Calculated properties

Q: What does B2GP-PLYP-D3(BJ)//ωB97X-D3(BJ) give for the gas-phase dissociation Hf(NHMe)(OMe)3 → Hf(OMe)3 + NHMe (remark: not checked against measurements)?
A: The bond dissociation energy at 0 K is 4.19 eV.

Q: What does PBEsol give for hydrogen at an interstitial site (H(i)) in sinoite (disilicon dinitride oxide) (in the lowest form on its migration path) (remark: a rival form or path lies close; not checked against measurements)?
A: The relaxation volume (charge +1, Fermi level at the valence band top) is -4.8 Å³ and the relaxation volume (charge +1, Fermi level at the conduction band bottom) is 5.6 Å³.

Q: What does optB88-vdW on rev-vdW-DF2 geometries give for an ordered monolayer of the phosphonic acid C4H11O3P (R-PO(OH)2 → RPO3H* + ½ H2, R = butyl) on bare Ta(110) (3.72 molecules per nm², 2 per cell) (remark: this kind of calculation missed its lab check; such changes were mostly too negative; noisy by about 0.05 eV)?
A: The change in work function on coating is -2.37 eV.

Task: estimate the HSE06 on r²SCAN geometries result for an O atom (bonded to 2 In and 1 Ga; 2.37 Å from the defect) at interstitial H (charge -1; as a hydroxyl; nearest metals Zn at 2.5 Å, Ga at 2.5 Å, In at 2.7 Å, In at 2.8 Å and Ga at 3.0 Å) in amorphous indium gallium zinc oxide with an atomic ratio of In:Ga:Zn = 3:2:1 (remark: such values missed their lab check; a learned potential made the glass; metals trap two of the electrons, and in HSE06 such forms are almost never as stable as charge +1).
Answer: quadrupole coupling C_Q of ¹⁷O 5.48 MHz